Calculated properties

| crystal | case | theory | remark | result |
|---|---|---|---|---|
| amorphous SiOCN containing 11 atomic percent hydrogen (modeled as Si₄₀O₄₀N₁₈C₁₀H₁₄) | reaction Si-N + HCl → Si-Cl + H-N of one molecule with one Si-N bond, at one 1.72 Å bond picked for a low transition state, with the attacked Si bonded to 1 O and 3 N, and the leaving N to 1 H and 2 Si at angles of 116° and 116° to the bond, before the molecule comes | r²SCAN+rVV10 | the glass is a bond-switching model | net charge on the attacked Si by Bader partitioning 3.14 e; Bader charge on the leaving N atom -2.00 e |
| organosilicate glass (SiCOH) with two methyl groups to three Si (modelled as Si27C18O45H54) | reaction Si-O + H2O → Si-OH + H-O of one molecule with one Si-O bond, at one 1.64 Å bond picked for a low product, with the attacked Si bonded to 3 O and 1 C, and the leaving O to 2 Si at an angle of 140° to the bond, at the transition state | r²SCAN+rVV10 | the glass is a bond-switching model | net charge on the attacked Si by Bader partitioning 3.15 e; Bader charge on the leaving O atom -1.56 e; Bader charge q of the O from the incoming molecule -1.36 e; q_Bader(transferred H) 0.66 e |
| bridged organosilica glass (SiCOH) with 25% CH₂ and 75% O bridges (simulated as Si₃₂C₁₆O₄₈H₃₂) | reaction Si-C + H2 → Si-H + H-C of one molecule with one Si-C bond, at one 1.87 Å bond picked for a low product, with the attacked Si bonded to 2 O and 2 C, and the leaving C to 2 H and 2 Si at angles of 107°, 111° and 116° to the bond, with the molecule beside it, before it reacts | r²SCAN+rVV10 | the glass is a bond-switching model | net charge on the attacked Si by Bader partitioning 3.03 e; Bader charge on the leaving C atom -1.42 e; Bader charge on the attacking H atom of the molecule 0.01 e; q_Bader(transferred H) -0.01 e |
| amorphous silicon oxycarbide with 9% C and no H (modelled as Si42C10O64) | reaction Si-C + HF → Si-F + H-C of one molecule with one Si-C bond, at one 1.97 Å bond picked for a low transition state, with the attacked Si bonded to 2 O and 2 C, and the leaving C to 4 Si at angles of 84°, 104° and 129° to the bond, before the molecule comes | r²SCAN+rVV10 | the glass is a bond-switching model | net charge on the attacked Si by Bader partitioning 3.02 e; Bader charge on the leaving C atom -2.68 e |
| a-SiC:H (42 at.% H, Si₄₀C₄₄H₆₀) | reaction Si-CH3 + HF → Si-F + CH4 of one molecule with one Si-CH3 bond, at one 1.89 Å bond picked for a low product, with the attacked Si bonded to 4 C, and the leaving C to 3 H and 1 Si at angles of 104°, 109° and 122° to the bond, before the molecule comes | r²SCAN+rVV10 | the glass is a bond-switching model | net charge on the attacked Si by Bader partitioning 2.79 e; Bader charge on the leaving C atom -0.72 e |
| non-crystalline SiCN hydrogenated to 21 at.% H (cell formula Si₄₆N₃₂C₂₆H₂₈) | reaction Si-H + NH3 → Si-NH2 + H2 of one molecule with one Si-H bond, at one 1.49 Å bond picked as typical, with the attacked Si bonded to 1 H, 1 N and 2 C, and the leaving H to 1 Si, with the molecule beside it, before it reacts | r²SCAN+rVV10 | the glass is a bond-switching model; other bonds change too | net charge on the attacked Si by Bader partitioning 2.84 e; Bader charge on the leaving H atom -0.69 e; Bader charge q of the N from the incoming molecule -1.26 e; q_Bader(transferred H) 0.40 e |
| non-crystalline SiCN hydrogenated to 39 at.% H (cell formula Si₃₆N₂₂C₂₈H₅₄) | reaction Si-C + H2O → Si-OH + H-C of one molecule with one Si-C bond, at one 1.91 Å bond picked for a low transition state, with the attacked Si bonded to 1 N and 3 C, and the leaving C to 4 Si at angles of 99°, 102° and 108° to the bond, before the molecule comes | r²SCAN+rVV10 | the glass is a bond-switching model | net charge on the attacked Si by Bader partitioning 2.85 e; Bader charge on the leaving C atom -2.76 e |
| amorphous-phase Si₂N₂O | reaction Si-N + H2O → Si-OH + H-N of one molecule with one Si-N bond, at the saddle point for one 1.88 Å bond chosen for a low-lying saddle, Si under attack bound to 4 N, departing N bound to 3 Si at 89° and 156° from the bond | r²SCAN+rVV10 | a learned potential made the glass; other bonds change too | net charge on the attacked Si by Bader partitioning 3.09 e; Bader charge on the leaving N atom -2.23 e; Bader charge q of the O from the incoming molecule -1.46 e; q_Bader(transferred H) 0.67 e |
| hydrogenated silicon nitride glass (SiN:H, H atomic fraction 20%) represented by Si₄₄N₆₂H₂₆ | reaction Si-H + CH3OH → Si-OCH3 + H2 of one molecule with one Si-H bond, at one 1.47 Å bond picked as typical, with the attacked Si bonded to H at 1.47, N at 1.70, N at 1.73 and N at 1.78 Å, and the leaving H to 1 Si, at the transition state | r²SCAN+rVV10 | the glass is a bond-switching model | net charge on the attacked Si by Bader partitioning 3.07 e; Bader charge on the leaving H atom -0.54 e; Bader charge q of the O from the incoming molecule -1.33 e; q_Bader(transferred H) 0.50 e |
| amorphous Hf2Si2O5N2 | reaction Si-N + H2O → Si-OH + H-N of one molecule with one Si-N bond, at one 1.69 Å bond picked as typical, with the attacked Si bonded to 3 O and 1 N, and the leaving N to 2 Si and 1 Hf at angles of 121° and 139° to the bond, before the molecule comes | r²SCAN+rVV10 | a learned potential made the glass | net charge on the attacked Si by Bader partitioning 3.21 e; Bader charge on the leaving N atom -2.10 e |
| organosilicate glass (SiCOH) with CH3/Si = 1 (Si₂₂C₂₂O₃₃H₆₆ model) | reaction Si-O + H2O → Si-OH + H-O of one molecule with one Si-O bond, product, one typical site with d(Si–O) = 1.62 Å and ∠Si–O–Si = 168° before reaction, attacked Si bound to 3 O + 1 C, leaving O to 2 Si | r²SCAN+rVV10 | the glass is a bond-switching model | net charge on the attacked Si by Bader partitioning 3.15 e; Bader charge on the leaving O atom -1.49 e; Bader charge q of the O from the incoming molecule -1.48 e; q_Bader(transferred H) 0.66 e |
| amorphous Si₃₆O₇₅H₆ cell representing SiO₂ with one OH per six silicon atoms | reaction Si-OH + H2 → Si-H + H2O of one molecule with one Si-OH bond, at one 1.62 Å bond picked for a low transition state, with the attacked Si bonded to 4 O, and the leaving O to 1 H and 1 Si at an angle of 118° to the bond, with the molecule beside it, before it reacts | r²SCAN+rVV10 | the glass is a bond-switching model | net charge on the attacked Si by Bader partitioning 3.25 e; Bader charge on the leaving O atom -1.48 e; Bader charge on the attacking H atom of the molecule 0.00 e; q_Bader(transferred H) 0.01 e |
| carbon-doped oxide (SiCOH) with one CH3 for every three Si (amorphous Si₃₀C₁₀O₅₅H₃₀ model) | reaction Si-CH3 + NH3 → Si-NH2 + CH4 of one molecule with one Si-CH3 bond, in the TS for one 1.83 Å bond picked for low TS energy, with 3 O and 1 C on the attacked Si and 3 H and 1 Si on the leaving C, whose other bonds make 110°, 111° and 112° with the reacting bond | r²SCAN+rVV10 | the glass is a bond-switching model | net charge on the attacked Si by Bader partitioning 3.18 e; Bader charge on the leaving C atom -0.54 e; Bader charge q of the N from the incoming molecule -1.52 e; q_Bader(transferred H) 0.44 e |
| amorphous-phase SiO₂ | reaction Si-O + H2S → Si-SH + H-O of one molecule with one Si-O bond, at a representative 1.62 Å Si–O bond, attacked Si coordinated by 4 O, leaving O by 2 Si, Si–O–Si angle 142°, before adsorption of the molecule | r²SCAN+rVV10 | a learned potential made the glass | net charge on the attacked Si by Bader partitioning 3.25 e; Bader charge on the leaving O atom -1.64 e |
| amorphous SiBCN containing 8 atomic percent hydrogen (modeled as Si₂₈B₂₄N₅₄C₈H₁₀) | reaction Si-N + H2 → Si-H + H-N of one molecule with one Si-N bond, at one 1.74 Å bond picked as typical, with the attacked Si bonded to 4 N, and the leaving N to 1 B and 2 Si at angles of 116° and 121° to the bond, in the product | r²SCAN+rVV10 | the glass is a bond-switching model; other bonds change too; the attacked bond doesn't fully break | net charge on the attacked Si by Bader partitioning 3.02 e; Bader charge on the leaving N atom -2.08 e; Bader charge on the attacking H atom of the molecule -0.69 e; q_Bader(transferred H) 0.49 e |
| amorphous-phase Al₂SiO₅ | reaction Si-O + HF → Si-F + H-O of one molecule with one Si-O bond, at a representative 1.63 Å Si–O bond, attacked Si coordinated by 4 O, leaving O by 2 Si, Si–O–Si angle 170°, before adsorption of the molecule | r²SCAN+rVV10 | a learned potential made the glass | net charge on the attacked Si by Bader partitioning 3.26 e; Bader charge on the leaving O atom -1.66 e |